{"compound": "LiCoCr4O8", "space_group": "F-43m", "method": "r2SCAN+U", "remark": "the magnetic order is undecided", "net magnetic moment μ [μB per atom]": 0.14}
{"compound": "UB2O6", "space_group": "C2/c", "method": "r2SCAN+U", "net magnetic moment μ [μB per atom]": 0.00}
{"compound": "KCo2Te2", "space_group": "I4/mmm", "method": "DFT-PBE", "formation enthalpy [eV/atom]": -0.27}
{"compound": "CrVO4-type indium vanadate", "method": "DFT-r2SCAN", "D_calc [g/cm3]": 4.69, "decomposition energy ΔE_d (compound minus competing phases) [meV atom⁻¹]": -44, "atomization energy per atom [eV/atom]": 5.35, "experiment": "InVO4 (phase not stated): density 4.61 g/cm³ (crystalline phase)"}